With r2SCAN, we obtain for monoclinic Ga₂CaBa₂P₄ (#12) (remark: doubtful) a harmonic mean of the directional hole effective masses of 0.373 m_0.
Calculations on Pt6Al7InSi (P1) with r2SCAN yield a density of states within about 0.4 eV of the Fermi energy of 0.178 states/eV per atom, a Voigt–Reuss–Hill shear modulus of 77.39 GPa, an isotropic Young's modulus in the Voigt–Reuss–Hill (VRH) scheme of 200.9 GPa, a ΔH_mix relative to Pt₆In₈Si (R3̄) and Pt₆Al₈Si (R3̄) of 20.11 meV atom⁻¹, a Poisson's ratio (Voigt–Reuss–Hill average) of 0.298 and a speed of sound (longitudinal, polycrystalline) of 5.130 km s⁻¹.
With HSE06, we obtain for Mg2Zn4S5Te (Cm) a calculated energy band gap of 2.06 eV.
Calculations on a neutral Y vacancy (next to 3 As and 3 Te) in Y8SbAs3Te4 (R-3m) (32-atom cell, from the pure elements) with PBEsol yield a formation energy E_f of 2.74 eV.